formula  space group  system  method  remark  result
zinc blende GaP  -  lithium-on-gallium substitution, charge -1, spin 1/2, about C3v symmetry, nucleus: Ga with 4 P at 2.33 to 2.38 Å, 6.01 Å from the atom with the most spin, mean of 3 alike  r²SCAN on HSE06 geometries  rough, as it's sensitive to the k-mesh; the isotropic part lacks core polarization; in a test radical the isotropic part was over 25% off the all-electron value  isotropic ⁶⁹Ga hyperfine coupling a 2.56 MHz; axial ⁶⁹Ga hyperfine coupling b (A∥ = a + 2b) 3.87 MHz
a single Mn adatom at an A step (with a square microfacet) of Rh(111)  -  -  PBEsol  -  energy at the step's foot relative to the terrace -0.990 eV
glassy Y2Si2O7  -  one H2O molecule, most stable site in a single supercell, center 2.49 Å from the nearest unperturbed host atom, shortest guest–host distance d(H–O) = 1.58 Å, static  r²SCAN+rVV10  a learned potential made the glass; for the intact gas, which may also react with the glass  harmonic wavenumber of the guest with the glass held still (7th highest mode) 360 cm-1; harmonic wavenumber of the guest with the glass held still (8th highest mode) 330 cm-1; harmonic wavenumber of the guest with the glass held still (9th highest mode) 250 cm-1
initially bare m-WO3(001) after adsorption of 3.7 HF/nm²  -  1.08 nm² supercell  r²SCAN+rVV10  -  mean Bader charge before the modification (surface W bonded to 1 F of the added atoms) 3.12 e; mean Bader charge after the modification (surface W bonded to 1 F of the added atoms) 3.24 e; mean length of the intact back bonds to O before the modification (surface W bonded to 1 F of the added atoms) 1.929 Å; mean length of the intact back bonds to O after the modification (surface W bonded to 1 F of the added atoms) 1.903 Å
extra hydrogen atom in an interstitial position near the SiO2/SiC(11-20) boundary (4H polytype)  -  distance to interface 1 = 4.3 Å, in a-SiO2, CN(O) = 1 at q = +1, CN(Si) = 1 at q = -1  HSE06  one site in one model; shallow levels aren't counted  stable charge with the Fermi level at the VBM of 4H-SiC 1 e; stable charge with the Fermi level at the CBM of 4H-SiC -1 e
body-centered cubic Nb  -  substitutional chromium impurity next to a niobium vacancy, in the energetically most favorable arrangement on its migration route  r2SCAN  -  local moment on the solute 2.6 μB; change in the total moment from the defect 2.3 μB
porous organosilicate glass (SiCOH) with a CH3:Si ratio of 2:3 (Si27C18O45H54 model)  -  reaction Si-O + H2S → Si-SH + H-O of one molecule with one Si-O bond, for one 1.61 Å Si–O bond chosen for its low-energy transition state, attacked Si coordinated by 4 O, leaving O by 2 Si, Si–O–Si angle 146°  r²SCAN on r²SCAN+rVV10 geometries  barely checked against measurements; the glass is a bond-switching model; probably about 0.2 eV too low, to judge by coupled cluster on molecules  transition-state energy (relative to the free gas and the empty glass) 1.68 eV; activation barrier (from the molecule's lowest state beside the bond) 1.86 eV
amorphous In-Ga-Zn-O (In:Ga:Zn = 5:1:6)  -  In atom (bonded to 6 O; 3.46 Å from the defect) at interstitial H (charge -1; as H on metal; nearest metals Zn at 1.6 Å, In at 2.6 Å, Zn at 2.7 Å, Ga at 3.1 Å and Zn at 3.1 Å)  HSE06 on r²SCAN geometries  such values missed their lab check, which had only other elements; a learned potential made the glass; usually not the lowest form at this charge; includes a lasting rearrangement of the glass  quadrupole coupling C_Q of ¹¹⁵In -332 MHz
dissociation step *Al(CH3)2Cl → *Al(CH3)Cl + *CH3 on the (110) facet of RuAl terminated by both Al and Ru  -  -  harmonic transition-state theory on RPBE//rev-vdW-DF2  it probably has a faster way to split  log10 of the forward rate constant in s⁻¹ (200 °C) 11.5; log10 of the forward rate constant in s⁻¹ (300 °C) 11.7; log10 of the forward rate constant in s⁻¹ (400 °C) 11.8; log10 of the backward rate constant in s⁻¹ (300 °C, per site at unit coverages) 9.8; log10 of the reaction probability per collision from the gas (300 °C) -0.1
interstitial-type O defect near the boundary of non-crystalline HfO2 on non-crystalline InGaZn4O7  -  within amorphous HfO2, 0.1 Å off interface 2, attached to 1 O in charge state q = +2, to 2 Hf and 1 In in charge state q = -2  r2SCAN  one site in one model; a metastable level in HSE06; the glass itself may hold the carrier; the defect moves or rebonds away from this site; not converged with the cell's size; its depth differs with its charge; the same calculation in HSE06 missed its lab check  transition level above valence band of amorphous InGaZn4O7 (-1/-2) 0.20 eV
added oxygen atom in amorphous TaB2  -  in one cell, at the most stable site, with nearby atoms B 1.43, Ta 2.07, Ta 2.12, Ta 2.31 Å away  r2SCAN  a learned potential made the glass  vibrational frequency of O in the fixed host (lowest of three modes) 365 cm⁻¹; vibrational frequency of O in the fixed host (middle of three modes) 557 cm⁻¹; vibrational frequency of O in the fixed host (highest of three modes) 751 cm⁻¹
amorphous In-Ga-Zn oxide (In:Ga:Zn = 1:3:2)  -  metal with a share of the trapped electrons at interstitial H (charge -1; with two electrons trapped on metals)  HSE06 on r²SCAN geometries  such values missed their lab check; a learned potential made the glass; some sites include a lasting rearrangement of the glass; most sites are probably less stable than at charge +1  size of the quadrupole coupling C_Q of ⁷¹Ga (highest of 20 sites where that is Ga) 43.3 MHz; scatter (1σ) of the size of the quadrupole coupling C_Q of ⁷¹Ga (over 20 sites where that is Ga) 8.3 MHz
gaseous Ta(SiCl3)Cl4  -  name: tetrachloro(trichlorosilyl)tantalum  binary-encounter-Bethe (BEB) theory on G0W0 levels//ωB97X-D3(BJ)  not checked against measurements  total electron-impact ionization cross section at 70 eV 30.8 Å²; total electron-impact ionization cross section at 100 eV 29.4 Å²; total electron-impact ionization cross section at 200 eV 22.6 Å²; total electron-impact ionization cross section at 500 eV 12.9 Å²; total electron-impact ionization cross section at 1000 eV 7.71 Å²
clean Ir(111) surface  -  C atom (in a molecule with no bond to the surface; bonded to 3 H and Si; one of 6 alike) of intact adsorbed SiMe3(NHSiMe3), θ = 0.98 nm⁻²  r²SCAN on r²SCAN+rVV10 geometries  at best metastable, as a reacted form is lower; the hole is probably overscreened in this small cell  Bader charge of C (with the core hole, counting its charge) -1.36 e; adsorbate's gain of Bader electrons with the core hole (which overstates the charge transfer) 0.35
c-In2O3  -  hafnium-on-indium substitution next to the indium vacancy, charge -1, spin 1/2, on the In site with 6 O at a mean 2.18 Å and the In site with 6 O at a mean 2.19 Å, about C1 symmetry, nucleus: In with 6 O at 2.10 to 2.27 Å, 2.22 Å from the atom with the most spin  HSE06  this charge is never the stable one; the isotropic part lacks core polarization  principal ¹¹⁵In hyperfine value (smallest in size) -69.0 MHz; principal ¹¹⁵In hyperfine value (middle in size) -70.6 MHz; principal ¹¹⁵In hyperfine value (largest in size) -77.6 MHz
aqueous Si(OH)3-OSiH3 + H3PO4 reaction (Si–O cleavage, SiO2 cluster model)  -  plus 2 explicit H2O, etchant conc. 1 M, proceeding associatively  ωB97M-V/C-PCM//B3LYP-D4  this method missed its lab check; the change with temperature is unreliable  log10 of the Eyring rate per bond in s⁻¹ (80 °C, 1 mol/L of etchant) 0.7; log10 of the Eyring rate per bond in s⁻¹ (160 °C, 1 mol/L of etchant) 1.0
bare (110) surface of GaAs  -  etch step *GaF2 + HF(g) → *GaF2-F + H (on 1 As), where F is shared with Ga (HF splitting its H-F bond; once the site has reacted with 2 HF), cell area 1.35 nm²  HSE06-D3(BJ)//r²SCAN+rVV10  not checked against measurements; a barrierless path may exist; the molecule first splits at other atoms  activation barrier (from an intermediate) 0.55 eV; transition-state energy (relative to the separated reactants) -0.31 eV; reverse barrier (from an intermediate) 0.61 eV
thermal ALD of Mo on Mo(110) from Mo(PhMe)2, then NH3, then H2  -  doses: 10 Pa for 2 s then 100 Pa for 10 s then 100 Pa for 10 s, with 5 s purges  a mean-field microkinetic model on r²SCAN+rVV10//rev-vdW-DF2 (worse than guessing on published processes)  this model missed its lab check; the model has no sink for the precursor's carbon, so any that stays limits growth; no growth of Mo, with solid MoC favoured; that may be false, as this functional puts deposition too far uphill  net Mo growth per cycle (400 °C) 0.029 atoms/nm²
As3≡Ga• dangling bond near the Al2O3/In0.5Ga0.5As(110) interface  -  1.2 Å into the In0.5Ga0.5As from interface 1, the upper (110) face of In0.5Ga0.5As against Al2O3, total charge -1, reaction: Ga-H + H in a bond of the channel → bare Ga + H2  HISS  one path at one site in one model; the bonds that change differ from those named; not checked against measurements  forward barrier 1.05 eV
bare Al(111) surface  -  ordered monolayer of the phosphonic acid C8H19O3P (R-PO(OH)2 → RPO3H* + ½ H2, R = octyl), 3.63 molecules per square nanometre, with 1 in the computational cell  rev-vdW-DF2  this kind of calculation missed its lab check; such changes were mostly too negative; a thicker slab binds a little more weakly  change in work function on coating -1.71 eV
cubic HfN  Fm-3m  gallium diffusion by exchange with a vacancy, substitutional on the Hf site, paired with V_Hf  PBEsol on r²SCAN geometries  the same calculation in r2SCAN missed its lab check  activation energy of diffusion at a fixed vacancy concentration 3.49 eV
formation of Sn(SiHClCH3)(CH3)3 from Sn(CH3)4 and SiHCl via gas-phase insertion  -  -  PW6B95-D3(BJ)//ωB97X-D3(BJ)  -  reaction enthalpy at 298 K -232.8 kJ/mol
wurtzite GaN  P63mc  arsenic-on-nitrogen substitution next to an iron-on-gallium substitution, charge +1, spin 2, about C3v symmetry, nucleus: Ga with 3 N at 1.92 to 1.93 Å and 1 As at 2.32 Å, 3.83 Å from the atom with the most spin, mean of 3 alike  r²SCAN on HSE06 geometries  may be spin-contaminated  quadrupole coupling eQVzz/h of ⁶⁹Ga 20.4 MHz; net spin on the atom (in its Voronoi cell) 0.011 electrons
(101) α-cristobalite SiO2 bearing 4.9 OCH3 groups per nm²  -  etch step (*O)3Si(OCH3) + H2O(g) → (*O)2Si(OCH3)(OH) + *OH (H2O breaking the Si-O back bond), cell area 1.63 nm²  r²SCAN+rVV10  -  Si-O distance at the transition state (a bond that the reaction forms) 1.79 Å; O-H distance at the transition state (a bond that the reaction forms) 1.28 Å; O-H distance at the transition state (a bond that the reaction breaks) 1.15 Å; Si-O distance at the transition state (a bond that the reaction breaks) 2.02 Å; lower bound on the transition state's imaginary frequency 790 cm-1